Calculated properties

Calculations on (In, F) co-substituted perovskite SrHfO₃ (1 In on Hf sites and 1 F on O sites per 8 formula units) (lowest arrangement found, stress-free, space group P1, pseudocubic axes a ≤ b ≤ c, single domain at 0 K and fixed strain) with r²SCAN+rVV10 with PBEsol's Born charges and ε∞ (remark: this method missed its lab check) yield a lowest principal static dielectric constant of 21.9, an intermediate principal static relative permittivity of 25.4 and a largest principal zero-frequency dielectric constant of 26.5.
With PBEsol, we obtain for Ta-site-substituted KTaO₃ in the perovskite structure (2 Nb per 8 f.u.) (one quasi-random cell, stress-free, space group Cm, pseudocubic axes a ≤ b ≤ c, single domain at 0 K and fixed strain) (remark: the same calculation in r2SCAN+rVV10 missed its lab check; functionals disagree over twofold along one direction; functionals disagree on how polar it is; the cell is polar, so this may be a frozen ferroelectric's response; the soft mode is very sensitive to the pseudopotentials) a lowest principal static dielectric constant of 149, an intermediate principal static relative permittivity of 215 and a largest principal zero-frequency dielectric constant of 260.